Calculated properties

Crystal, Space group, Theory, Result
C14H11N3S2, No. 2, r²SCAN+rVV10, elastic constant (C11) 20.5 GPa; elastic constant (C12) 9.6 GPa; elastic constant (C13) 3.0 GPa; elastic constant (C22) 34.2 GPa; elastic constant (C23) 8.4 GPa; elastic constant (C33) 48.9 GPa
ZrAuZn11, No. 12, r2SCAN, elastic constant (C44) 80.0 GPa; elastic constant (C55) 67.2 GPa; elastic constant (C66) 64.0 GPa; elastic constant (C15) 2.2 GPa; elastic constant (C25) 1.2 GPa; elastic constant (C35) 3.1 GPa
UReB4, No. 55, r2SCAN, elastic constant (C11) 546 GPa; elastic constant (C12) 104 GPa; elastic constant (C13) 136 GPa; elastic constant (C22) 549 GPa; elastic constant (C23) 130 GPa; elastic constant (C33) 444 GPa
Y6Pt2Al, No. 71, r2SCAN, elastic constant (C11) 112 GPa; elastic constant (C12) 44.0 GPa; elastic constant (C13) 54.6 GPa; elastic constant (C22) 101 GPa; elastic constant (C23) 39.7 GPa; elastic constant (C33) 112 GPa